First-principles data

[strained cells' stresses (r²SCAN+rVV10)] AgBiTeSe [R3m, rhombohedral], temperature: 300, bands: hse06, carriers: holes, doping: 19: input longitudinal modulus for the AMSET calculation = 90 GPa
[strained cells' stresses (r²SCAN+rVV10)] Zn2SnSiAs4 [I-42m, tetragonal], temperature: 900, bands: hse06, carriers: electrons, doping: 19: input longitudinal modulus for the AMSET calculation = 127 GPa
[strained cells' stresses (r²SCAN)] SnGeSe2 [Cm], temperature: 900, bands: hse06, carriers: holes, doping: 19: input longitudinal modulus for the AMSET calculation = 57 GPa
[strained cells' stresses (r²SCAN+rVV10)] Ag2GaAlTe4 [I-42m], temperature: 600, bands: hse06, carriers: electrons, doping: 19: input longitudinal modulus for the AMSET calculation = 71 GPa
[strained cells' stresses (r²SCAN+rVV10)] PbSn2Te3 [Cmc21, orthorhombic], temperature: 600, bands: hse06, carriers: holes, doping: 19: input longitudinal modulus for the AMSET calculation = 44 GPa
[strained cells' stresses (r²SCAN)] Si2Te3 [C2], temperature: 600, bands: hse06, carriers: electrons, doping: 19: input longitudinal modulus for the AMSET calculation = 23 GPa
[strained cells' stresses (r²SCAN)] Ag2MgGeS4 [I-42m, tetragonal], temperature: 900, bands: hse06, carriers: holes, doping: 19: input longitudinal modulus for the AMSET calculation = 84 GPa
[strained cells' stresses (r²SCAN+U)] CuAuO2 [P21/c], temperature: 600, bands: hse06, carriers: holes, doping: 19: input longitudinal modulus for the AMSET calculation = 105 GPa
[strained cells' stresses (r²SCAN+rVV10)] AgInTe2 [Pna21], temperature: 900, bands: hse06, carriers: holes, doping: 19: input longitudinal modulus for the AMSET calculation = 62 GPa
[strained cells' stresses (r²SCAN+rVV10)] RaCd2Sb2 [Pnma], temperature: 600, bands: hse06, carriers: electrons, doping: 19: input longitudinal modulus for the AMSET calculation = 66 GPa
[strained cells' stresses (r²SCAN)] CuZnAuSiTe4 [I-4, tetragonal], temperature: 600, bands: hse06, carriers: holes, doping: 19: input longitudinal modulus for the AMSET calculation = 89 GPa
[strained cells' stresses (r²SCAN+rVV10)] NaAgIn2Se4 [P2/m, monoclinic]: input longitudinal modulus for the AMSET calculation = 93 GPa